Simulation summary

| Compound | Symmetry | Functional | ΔH_f [eV atom⁻¹] |
|---|---|---|---|
| orthorhombic AsBa₂La₂Sb | Cmcm | vdW-DF3-opt2 | -0.95 |